compound, symmetry, case, method, specific surface energy [J m-2], measured
SrNi2P2O8(001) slab, "P-1, no. 2", "Sr-terminated, with 2 O beneath", r²SCAN+U, 0.82, -
CoLa2Si3(10-10) slab, "P6/mmm, no. 191", "terminated by half a plane of La, with 2 Si beneath", r2SCAN, 1.50, -
Pb, Fm-3m, "(100) surface, ending in Pb over Pb", r2SCAN, 0.31, Pb (Fm-3m): mean surface energy 0.56 J/m² (generally measured just below melting point)
BiGd6O12(14-50) slab, "R-3, no. 148", "terminated by 2 O, with Gd6BiO8 beneath", r2SCAN, 1.19, -
ordered Mg0.4Cd0.2Zn0.4Te(1110) slab, "I-4m2, no. 119", "Mg2CdZn2Te5-terminated, with Mg2CdZn2Te5 beneath", r²SCAN+rVV10, 0.43, -
Ba2Pt2Ag, Immm, "(011) surface, ending in half a plane of Ag over Pt", r2SCAN, 0.55, -
FeCuSr2O3S(001) slab, "P4/nmm, no. 129", "terminated by half a plane of Cu, with S beneath", r2SCAN, 0.92, -
C8H8CoN4O2S2(001) slab, "P2_1/c, no. 14", "HO-terminated, with H beneath", r²SCAN+rVV10, 0.21, -